DFT results

DFT (PBEsol) predicts that RbSnInCl6 [P312] has an electron effective mass of 1.13 m_e.

WC predicts that Lu3InO4F4 [P1] has an electron effective mass of 0.50 m_e.

DFT-LDA predicts that Ra2LaBiO6 [C2/m] has an electron effective mass of 0.43 m_e.

DFT (PBEsol) gives Cs2Na3H5 [C2/m] (remark: doubtful) an electron effective mass of 0.52 m_e.